Computed values

[r2SCAN] Ag (elemental silver) (R-3m, No. 166): DOS within ~0.2 eV of EF = 0.270 states/eV per atom, isotropically averaged Drude plasma energy = 9.177 eV, ab-plane unscreened plasma frequency = 9.154 eV, Drude plasma energy ħω_p along the c axis = 9.223 eV, directionally averaged resistivity–mean free path product = 8.595 10⁻¹⁶ Ω m², ρλ figure of merit for basal-plane transport = 8.484 10⁻¹⁶ Ω m²; vs experimental value: Ag (Fm-3m): plasma energy = 9 eV, plasma energy = 9.2 eV (Drude plasma energy); Ag (phase not stated): plasma energy = 9.01 eV (Drude fit to measurements, epsilon infinity taken as 1)